Calculated properties

(101)-oriented Al<sub>2</sub>FeReTa<sub>2</sub> surface (Cmcm) | DFT-r2SCAN | E<sub>vac</sub> − E<sub>F</sub> 4.37 eV
(201)-oriented AlMoSi surface (C2) | DFT-r2SCAN | E<sub>vac</sub> − E<sub>F</sub> 4.57 eV
Ti2FeAl3 (R-3m), (21-31) surface | DFT-r2SCAN | E<sub>vac</sub> − E<sub>F</sub> 3.95 eV
(001)-oriented Nb<sub>6</sub>Zr<sub>7</sub>N<sub>15</sub> surface (C2/m) | DFT-r2SCAN | E<sub>vac</sub> − E<sub>F</sub> 2.42 eV
(001)-oriented AlCoLa surface (P4/nmm) | DFT-r2SCAN | E<sub>vac</sub> − E<sub>F</sub> 2.41 eV
BaCu2P4 (Fddd), (133) surface | DFT-r2SCAN | E<sub>vac</sub> − E<sub>F</sub> 3.87 eV
C40 TaSi2 (P6422), (20-21) surface | DFT-r2SCAN | E<sub>vac</sub> − E<sub>F</sub> 4.43 eV; vs lab value: TaSi2 (P6222): work function 4.71 eV (298 K)
(311)-oriented NaCl-type lanthanum monoxide surface | DFT-r2SCAN | E<sub>vac</sub> − E<sub>F</sub> 2.44 eV
Hf6(CN2)C2N3 (P-3m1), (01-15) surface | DFT-r2SCAN | E<sub>vac</sub> − E<sub>F</sub> 2.71 eV
(010)-oriented WLaB<sub>4</sub> surface (Pbam) | r2SCAN+rVV10 | E<sub>vac</sub> − E<sub>F</sub> 3.46 eV
Fe2SiB2 (Cmmm), (041) surface | DFT-r2SCAN | E<sub>vac</sub> − E<sub>F</sub> 4.69 eV
MoAs2Se (P-1), (101) surface | DFT-r2SCAN | E<sub>vac</sub> − E<sub>F</sub> 4.70 eV
(001)-oriented Ni<sub>2</sub>Mn surface (C2/m) | DFT-r2SCAN | E<sub>vac</sub> − E<sub>F</sub> 4.63 eV
(11-20)-oriented Ru<sub>4</sub>WZrScLu surface (R3m) | DFT-r2SCAN | E<sub>vac</sub> − E<sub>F</sub> 4.11 eV
(111)-oriented WCaN<sub>2</sub> surface (P2<sub>1</sub>/m) | DFT-r2SCAN | E<sub>vac</sub> − E<sub>F</sub> 2.24 eV
NdAl3C3 (P63/mmc), (10-10) surface | DFT-r2SCAN | E<sub>vac</sub> − E<sub>F</sub> 3.60 eV